First-principles data

compound; symmetry; system; theory; remark; result
gas-phase abstraction Ir(MeCp)(cod) + H → Ir(cyclo[C(CH2)CHCHCHCH])(cod) + H2; -; cod: 1,5-cyclooctadiene; transition-state theory with Eckart tunneling on PBE0-D3(BJ)//ωB97X-D3(BJ); not checked against measurements; "log10 of the bimolecular rate constant in cm³/(molecule·s) at 100 °C (high-pressure limit) -13.0; log10 of the bimolecular rate constant in cm³/(molecule·s) at 200 °C (high-pressure limit) -12.6; log10 of the bimolecular rate constant in cm³/(molecule·s) at 300 °C (high-pressure limit) -12.4; log10 of the bimolecular rate constant in cm³/(molecule·s) at 400 °C (high-pressure limit) -12.1"
β-Si3N4(0001) (OH: 6.0 nm⁻², NH: 6.0 nm⁻²); -; etch step (*N)2(*NH)Si(OH) + HF(g) → (*N)(*NH)SiF(OH) + *NH (HF breaking the Si-N back bond (to *N), with a neighbouring group of the surface as the proton's relay), 1.50 nm² cell; HSE06-D3(BJ)//r2SCAN+rVV10; "r2SCAN+rVV10 missed its lab check on barriers; the surface is metastable, as it has a lower form"; "E(TS) − E(adsorbed reactants) 1.53 eV; saddle-point energy relative to the separated-reactant asymptote 1.01 eV; reverse activation barrier measured from an intermediate state 0.91 eV; E_a,overall (largest value of later-state energy minus earlier-state energy) 1.53 eV"
anatase TiO2 with 2 Al for Ti and 1 O vacancy in 8 formula units; -; lowest arrangement found, (101) film at -2% biaxial strain, space group P-1; DD-PBE0 on r2SCAN+rVV10 geometries; "not checked against measurements; the anatase cell is partly reconstructed; functionals give different space groups; for one orientation of the dopants"; calculated E_gap 4.44 eV
reaction Si2H6* → SiH3SiH2* + H* on Si-terminated CoSi2(111) precovered with 5.4 SiCl per nm²; -; 1.12 nm² cell; r2SCAN+rVV10//rev-vdW-DF2; "the same calculation in rev-vdW-DF2 missed its lab check on clean surfaces' barriers; the clean surface's value is doubtful; it binds differently on the clean surface"; ΔE_TS relative to the clean surface (gas-phase reference for both) 0.89 eV
monoclinic ZrO2; P21/c; Ir on Zr's site, in its lowest form at each charge; HSE06; "the spin is unsure; the supercell may bias an open shell's anisotropy; not checked against measurements"; "(+1/0) charge transition level above the VBM at -1.5% hydrostatic volume change 1.728 eV; (+1/0) charge transition level above the VBM at +1.5% hydrostatic volume change 1.760 eV; (+1/0) charge transition level above the VBM at -2% biaxial strain in the (001) plane 1.894 eV; (+1/0) charge transition level above the VBM at +2% biaxial strain in the (001) plane 1.671 eV; CTL (+1/0) referenced to the valence band edge at -1% strain, uniaxial loading along [100] 1.777 eV; CTL (+1/0) referenced to the valence band edge at +1% strain, uniaxial loading along [100] 1.696 eV"
silicon (100)-(2×1) surface with one NH2 group and one hydrogen atom per dimer and the groups lined up on one side of the row; -; gain peak (mostly the symmetric N-H stretch of NH2 bonded to Si) in the infrared difference spectrum (after less before, reacting groups only, field normal to the surface, 20 cm-1 line width) of the step N-H* + HfCl4 → N-HfCl3* + HCl, 1.2 nm² cell; r2SCAN+rVV10; the product may have lower forms; harmonic frequency ω 3498 cm⁻¹
RuAl; Pm-3m; [001] step on the (110) surface, unreconstructed, one layer high, from the vicinal (430) surface with terraces 14.7 Å wide, second lowest-energy edge termination in PBEsol at midway chemical potentials, whose least coordinated atom is Ru with 8 neighbours, with 0.5 fewer Al atoms per period than the crystal and its terraces would have; RPBE on rescaled PBEsol geometries; such dipoles came out smaller than the few measured ones; electric dipole moment of one repeat length of step (positive for work function change ΔΦ < 0) 0.167 D
amorphous In-Ga-Zn oxide (In:Ga:Zn = 5:1:3); -; Ga atom (bonded to 5 O at 1.87 to 2.07 Å), defect-free, quenched sample 3; r²SCAN; "such values missed their lab check; a learned potential made the glass"; "⁷¹Ga quadrupole coupling constant (C_Q) -11.0 MHz; η_Q 0.71"